Computed values

β-Si3N4(0001) with 6.0 NH2 and 6.0 NH per nm², etch step (*N)SiF3 + H(g) → *NH + SiF3(g) (H• breaking the last Si-N back bond, from the N side; once the site has reacted with 2 HF; the site also has a dative bond to *NH2), 1.50 nm² cell | r2SCAN+rVV10 | N-H distance of the newly formed bond in the product 1.01 Å